Computed values

DFT-LDA run on SnGeSe4 in P2/m, P substituting for Se (next to 2 Ge and 1 Sn), 1 in 16 (remark: doubtful: it relaxed to a cell whose proportions differ from the given one's by over 8%) finished: substitution energy = 1.26 eV
GGA-PBE run on Mg7Zn in P-6m2 finished: computed band gap = 0.00 eV
r²SCAN run on MoSi2C3 in P3m1, neutral vacant molybdenum site (site 1 of 2), 48-atom simulation cell, with respect to the elemental phases finished: defect formation energy = 2.75 eV
r2SCAN+D3(BJ) run on monoclinic GeAs, 2D sheet, N = 2 layers finished: mean distance to the nearest neighbour = 2.442 Å, height between the outermost atoms = 11.79 Å, mean spacing of the layers = 6.799 Å
PET-OMat-S (machine-learned potential) run on IrCoW2Mo4 in Pm finished: shear modulus (Hill average) = 99.24 GPa, Young's modulus (Hill average) = 264.7 GPa, highest zone-centre vibration of the computed cell = 279.7 cm⁻¹, energy of mixing from Mo6CoIr and W6CoIr in the Pm-3 structure = -4.590 meV/atom
DFT-LDA run on TiSnSe4 in P2/m finished: density of states within about 0.2 eV of the Fermi level = 0.312 states/eV per atom
GGA-PBEsol run on AlIn2N3 in Imm2 finished: volume = 13.6 Å³/atom
DFT-LDA run on RbCl in R-3m, barium at the rubidium position, 12.5% Ba doping, +1% biaxial strain in the (111) plane (remark: doubtful: it relaxed to a cell whose proportions differ from the given one's by over 8%) finished: computed widest gap near the Fermi level = 4.598 eV, computed gap between filled and empty levels = 0.000 eV; vs observed: undoped RbCl (Fm-3m): band gap = 8.29 eV